When Li incorporated on the Ga sublattice in hexagonal YGa₂ (P6/mmm, hexagonal) (1 in 16) is calculated with PBEsol, the density of states within about 0.4 eV of the Fermi level is 0.427 states/eV per atom. We ran PBE on Ba incorporated on the La sublattice in CaCu5-type lanthanum pentanickel (25% Ba) and found that its density of states within about 0.4 eV of the Fermi level is 1.152 states/eV per atom, its spin polarisation near the Fermi level is -37.75 %, its net spin moment of the cell is 6.227 μB and its largest spin moment on one atom is 0.378 μB. We ran PBE on a neutral N vacancy (site 1 of 2) in HfTi2N3 (Immm) (30-atom cell) and found that its density of states within about 0.4 eV of the Fermi level is 0.426 states/eV per atom. When trigonal Ti₈Al₄CN₃ (P3̄m1, trigonal) is calculated with optB88-vdW, the density of states within about 0.4 eV of the Fermi level is 0.451 states/eV per atom.